Simulation summary

According to PBE0, C on O's site next to interstitial Cu in monoclinic HfO2 in P21/c (remark: C_O–Cu_i(+5) may not be converged; the host may rearrange around C_O–Cu_i(+4); a level of C_O–Cu_i may be missing) has a (4+/5+) defect level above the top of the valence band of 2.86 eV.
According to r²SCAN with HSE06 band edges, Mn substituting for Cu (Mn(Cu)) in Cu2 La2 O2 S1 Te1 in P4mm has a (0/+) defect level above the top of the valence band of 1.59 eV, a (0/+) defect level below the bottom of the conduction band of 0.72 eV, a (-/0) defect level above the top of the valence band of 1.99 eV and a (-/0) defect level below the bottom of the conduction band of 0.31 eV.